First-principles data

formula & system & functional & remark & passivation reaction energy (negative if exothermic) exchanging atoms with H2 molecules and O2 molecules (Fermi level at mid-gap of Si) [eV] & passivation reaction energy (negative if exothermic) from H2O (Fermi level at mid-gap of Si) [eV] \\
\hline
a regular Si-Si bond with added H and OH near the interface of SiO2 on Si(001) (model 2) & 1.9 Å into the Si from interface 1 & DFT-HSE06 & one site in one model; a lower structure may be missing; not checked against measurements & -3.21 & -0.6 \\